Calculated properties

| Crystal | Theory | Photon energy at which the absorption coefficient reaches 10 μm⁻¹ [eV] | 589 nm reflectivity [%] | Index of refraction at 589 nm | Absorption index k at 589 nm | Index of refraction at 193 nm | Absorption index k at 193 nm |
|---|---|---|---|---|---|---|---|
| pyrochlore Lu₂O₇Pt₂ | PBEsol | 2.881 | 26.67 | 3.135 | 0.059 | 1.887 | 1.220 |